crystal	space group	functional	volume [Å³/atom]
ordered ZnS0.6Se0.2Te0.2	#44	PET-OMAD-S+D3(BJ) (machine-learned potential)	20.8
ordered GaTe0.5Se0.25S0.25	#8	r2SCAN+D3(BJ)	26.6